Computed values

With DFT-r2SCAN, we obtain for YWN3 [Pmc2_1] a distance to the next valence band of 0.79 eV.
Calculations on La3CoTe [P6_3/m] with r2SCAN+rVV10 yield a site moments (La) of 0.12 μB and a site moments (Co) of 1.41 μB.
Calculations on ordered K0.875Li0.125Si [Pa-3] with r2SCAN with spin–orbit coupling yield a valence spin splitting of 0.00 meV, a valence spin splitting coefficient α of 0.00 eV Å, a conduction spin splitting of 0.00 meV and a conduction spin splitting coefficient α of 0.00 eV Å.
With DFT-r2SCAN, we obtain for LaMg2Pt [Cmcm] a width of hyperbolic range of 0.00 eV and a mean interband ε2 from 800 to 2500 nm of 34.
Calculations on GaPTeSe3 [P1] with r2SCAN+rVV10 yield an electrons per atom (filled shells, Ga 4s) of 1.1, a band centre from the valence band top (filled shells, Ga 4s) of -7.24 eV, an electrons per atom (filled shells, Ga 4p) of 1.8, an electrons per atom (filled shells, P 3p) of 3.0, an electrons per atom (filled shells, Te 5s) of 1.8 and a band centre from the valence band top (filled shells, Te 5s) of -10.48 eV.
With r2SCAN shifted to the HSE06 gap, we obtain for Ba3Ga2(HPO3)6 [R-3] a refractive index at 589 nm (across c) of 1.67 and a refractive index at 589 nm (along c) of 1.66.
With DFT-r2SCAN, we obtain for Sc2Ni3IrSi4 [P-4m2] a states at Fermi level with spin-orbit coupling of 0.37 per eV per atom and a cohesive energy with spin-orbit coupling of 5.55 eV/atom.
In the lab, Ag2HgI4 (α (tetragonal)) shows a density of 6.02 g/cm³. With r2SCAN+rVV10, we obtain for Ag2HgI4 [P-42m] a shear modulus of 5.0 GPa, a Young's modulus of 13.8 GPa, a Poisson ratio of 0.38, a density of 5.98 g/cm³, a hydrostatic bulk modulus of 19.4 GPa and a universal anisotropy index of 1.6.